Computed values

When gaseous Ru(PhEt)(dmbd)⁻ (doublet, anion of: (2,3-dimethylbutadiene)(ethylbenzene)ruthenium) is calculated with ωB97X-D3(BJ) (remark: the ion is at best metastable), the ZPE is 8.152 eV.

We ran r2SCAN on r2SCAN+rVV10 geometries on a surface Mo atom (bonded to 2 O and 10 Mo, and to O of the adsorbate; 1.1 Å below the adsorbate-free surface's top heavy atom) beside reacted N2O (split into N2 (on Mo) and O (on Mo)) on Mo(110)-(2×1) with 0.5 ML of O in threefold hollow sites (areal coverage of 0.89 per square nanometer) (remark: other products may be lower) and found that its initial-state Bader charge of Mo (no core hole) is 0.95 e and its Bader charge of Mo with the core hole (hole charge included) is 0.49 e.